First-principles data

[LAK on r²SCAN geometries] low-density non-crystalline InGaZnO4 (mass density 5.53 g/cm³), O atom (bonded to 2 In, 1 Ga and 1 Zn; to 1 In, 1 Ga and 1 Zn without the defect; 3.32 Å from the defect) at an O vacancy holding one H (charge -1; as H on metal; the missing O was bonded to 2 In and 1 Ga; nearest metals In at 1.4 Å, In at 2.1 Å, Ga at 2.7 Å, Ga at 3.2 Å and Zn at 3.2 Å) (remark: such values missed their lab check; a learned potential made the glass; it may ionize in a larger cell; metals trap two of the electrons, and in HSE06 such forms are almost never as stable as charge +1): ¹⁷O QCC (C_Q) = 4.52 MHz